First-principles data

compound & space group & functional & result \\
\hline
W2Co21B6 & Fm-3m & DFT-r2SCAN & field gradient Vzz (W) 0.00 ×10²¹ V/m²; field gradient Vzz (B) 0.36 ×10²¹ V/m²; field gradient's asymmetry (B) 0.00; quadrupole coupling size (B) 0.356 MHz; highest NQR line (B) 0.178 MHz \\
copper nickel tin sulfide (Cu2NiSn3S8) & No. 166 & DFT-HSE06 & theoretical least direct gap 1.42 eV; theoretical band gap with spin-orbit coupling 1.34 eV \\
intermetallic Mg2AgAuGa & No. 11 & DFT-r2SCAN & electrons per atom (filled shells, Ag 4d) 9.8; band centre from the Fermi level (filled shells, Ag 4d) -5.42 eV; electrons per atom (filled shells, Au 5d) 9.7; band centre from the Fermi level (filled shells, Au 5d) -5.31 eV; electrons per atom (filled shells, Ga 4s) 1.4; band centre from the Fermi level (filled shells, Ga 4s) -6.44 eV \\
BaAg2GeAs & No. 107 & DFT-r2SCAN & resistivity times mean free path along worst axis 25.0 ×10⁻¹⁶ Ω m² \\
Rb2ReI2Cl4 & No. 12 & r2SCAN+rVV10 & hole mass (at 9° from the normal to the ab plane) 2.6 m_e; hole mass (along b) 3.0 m_e; hole mass (at 9° from a) 3.6 m_e \\
Tl2AgScF6 & Fm-3m & DFT-r2SCAN & energy above hull 7 meV/atom; cohesive energy 4.36 eV/atom; density 6.58 g/cm³; formation energy with spin-orbit coupling -2.680 eV/atom \\
intermetallic Sr2Ga2Sn3 & No. 12 & DFT-r2SCAN & wavelength (dip in reflectance) 580 nm; reflectance (dip in reflectance) 57 % \\
C11H23N3OS2 & No. 2 & r2SCAN+rVV10 & field gradient Vzz (O) -16.7 ×10²¹ V/m²; field gradient's asymmetry (O) 0.92; quadrupole coupling size (O) 10.3 MHz; highest NQR line (O) 2.77 MHz \\
strontium nickel silicide (SrNiSi) & No. 14 & DFT-r2SCAN & volume 21.4 Å³/atom \\
intermetallic Pd2CuAg & No. 166 & DFT-r2SCAN & bulk modulus 155 GPa \\
cadmium iodide (CdI2) & No. 166 & r2SCAN+rVV10 shifted to the HSE06 gap & onset of direct absorption at 1 per μm 3.65 eV; theoretical onset above band gap 0.39 eV; onset of direct absorption at 10 per μm 3.98 eV; direct absorption at 589 nm 0.00 per μm; efficiency of an ideal solar cell 0.5 μm thick by direct absorption 0.7 % \\
intermetallic CaY2 & No. 139 & DFT-r2SCAN & colour CIELAB (L*) 81; colour CIELAB (a*) 0.00; colour CIELAB (b*) 2; colour CIELAB (C*) 2 \\
C6H5O2N & No. 2 & r2SCAN + spin-orbit coupling & valence spin splitting 0.00 meV; valence spin splitting coefficient α 0.00 eV Å; conduction spin splitting 0.00 meV; conduction spin splitting coefficient α 0.00 eV Å \\
C16H16CuO4 & No. 2 & r2SCAN+rVV10 & net moment 0.03 μB/atom \\
strontium rhodium phosphide (Sr2Rh6P5) & No. 139 & DFT-r2SCAN & mean interband ε2 from 800 to 2500 nm 25 \\
Fr2Ga2As2O7 & No. 44 & r2SCAN shifted to the HSE06 gap & refractive index at 589 nm (along a) 1.79; refractive index at 589 nm (along b) 1.75; refractive index at 589 nm (along c) 1.79 \\